First-principles data

diamond cubic Si, tin interstitial migration, path: the lowest for long-range travel, charge +2 by DFT-r2SCAN → migration barrier 1.33 eV
polar orthorhombic (Pca21) ZrO2 with Se on 6.25% of the anion sites, zero stress, Zr32O60Se4 supercell, single domain, axis 1 ∥ long axis, axis 3 ∥ P (fluorite reference) by DFT-r2SCAN (remark: not checked against measurements) → elastic constant C44 49 GPa, elastic constant C55 70 GPa, elastic constant C66 96 GPa
gas-phase reaction Cr(CO)5(NH3) → Cr(CO)4(NH3) + CO by r²SCAN-D4//PBE0-D3(BJ) (remark: this method missed its lab check) → bond dissociation enthalpy at 298 K 168.0 kJ/mol
amorphous In-Ga-Zn-O (In:Ga:Zn = 1:3:2), Zn atom (neighbours O at 1.90, 2.01, 2.08 and 2.20 Å; nearest metal Zn at 3.04 Å; 3.81 Å from the defect) at an O vacancy (charge +2; the missing O was bonded to 3 Ga; nearest metals Ga at 1.7 Å, Ga at 1.9 Å, Zn at 3.1 Å, Zn at 3.3 Å and Ga at 3.4 Å) by r²SCAN ΔSCF (remark: not checked against measurements; a learned potential made the glass; includes a lasting rearrangement of the glass; without the cell's charged background, about 0.2 eV higher per unit of positive charge) → core-level Zn 2p binding-energy shift (relative to its element's mean in the defect-free film) 0.61 eV
Ti at the (10-13)[1-210] symmetric tilt boundary in hexagonal close-packed Ru, occupying Ru lattice sites, 2.25 solutes per nm² by r²SCAN + Landauer transport (remark: this method missed its lab check on pure metals' clean boundaries; may not be converged) → specific resistance added to the clean boundary's 0.12 fΩ m², specific resistance 0.439 fΩ m², mean electron reflection probability 43.5 %, Landauer conductance per area 0.9921 ×10¹⁵ S/m²
gaseous cod⁺, doublet, cation of: 1,5-cyclooctadiene by ωB97X-D3(BJ) → lowest Hirshfeld spin population on one CH2 group 0.01, highest Hirshfeld spin population on one CH2 group 0.03
Rh (Fm-3m, #225), silver diffusing by the vacancy mechanism, substitutional on the Rh site, paired with V_Rh by DFT-r2SCAN → Bader charge of Ag (in the lowest state) 0.06 e, magnetic moment of Ag (in the lowest state) 0.0 μB, relaxation volume (in the lowest state) -1.6 Å³, shortest Ag-Rh distance (in the lowest state) 2.68 Å
SiCl3CH2CHCH2* decomposition to CH2CHCH2* + SiCl3* on an Si-terminated IrSi(011) slab with axes labelled so that b < a < c by optB88-vdW//rev-vdW-DF2 (remark: not checked against measurements) → reaction energy (each species adsorbed separately) -1.05 eV
a-SiO2 with a surface OH coverage of 4.1 per nm², reaction O-H* + Hf(NMe2)4 → O-Hf(NMe2)3* + HNMe2 (Hf(NMe2)4 = tetrakis(dimethylamido)hafnium) at a full inhibitor layer of dichlorodimethylsilane (bound by SiMe2Cl2 + H* → SiC2H6Cl* + HCl; 2.8 per nm²), less one molecule per cell,, 1.45 nm² supercell, gas pressure 10 Pa by transition-state theory on rev-vdW-DF2//r²SCAN+rVV10 (remark: not checked against measurements; from a constrained structure, not a true saddle; one patch of a glass that a learned potential made; the slab has a lower form; with estimated vibrations) → Arrhenius activation energy of the reaction from the adsorbed state (250 °C) 0.19 eV, log10 of the rate constant of the reaction from the adsorbed state in s⁻¹ (250 °C) 8.1, log10 of the reverse rate constant in s⁻¹ (250 °C) 3.2, log10 of the reaction probability per collision (250 °C) -5.3
the first transition state in the aqueous oxidation of the Ge-H bond of Ge(OH)3-H by H2O2, 3 further explicit waters, etchant at 1 mol/L, multistep oxidation; at this point: Ge-O forms and 2 H transfers by B3LYP-D4/C-PCM → Ge-H distance (bond to the leaving group) 1.534 Å, magnitude of the imaginary frequency 607 cm-1, Ge-O distance (forming bond) 2.072 Å, angle between the forming bond and the bond to the leaving group 81 degrees
clean GaN(0001)-2×2 with Ga adatoms, strained by +3.0% in its plane, neutral In atom on Ga's site, slab model with a 1.11 nm² lateral cell by RPBE//r²SCAN+rVV10 (remark: r2SCAN+rVV10 missed its lab check) → segregation energy from the fifth atomic layer to an adatom's place (negative if favourable) -1.09 eV, segregation energy from the fifth atomic layer to the top atomic layer (a site that bears an adatom) (negative if favourable) -0.71 eV, segregation energy from the fifth atomic layer to the top atomic layer (a threefold site) (negative if favourable) -0.40 eV, segregation energy from the fifth atomic layer to the third atomic layer (negative if favourable) -0.01 eV
Cu2O(100) with 5.6 bridging OH/nm² (model of native copper oxide), reaction O-H* + Ru(EtCp)(dmpd) → O-Ru(EtCp)* + Hdmpd (Ru(EtCp)(dmpd) = (2,4-dimethylpentadienyl)(ethylcyclopentadienyl)ruthenium), 1.43 nm² supercell, gas pressure 10 Pa by transition-state theory on rev-vdW-DF2//r²SCAN+rVV10 (remark: this method missed its lab check on sticking probabilities; crowded by its periodic images; the saddle may be that of another motion) → Arrhenius activation energy of the reaction from the adsorbed state (250 °C) 1.21 eV, log10 of the rate constant of the reaction from the adsorbed state in s⁻¹ (250 °C) 0.5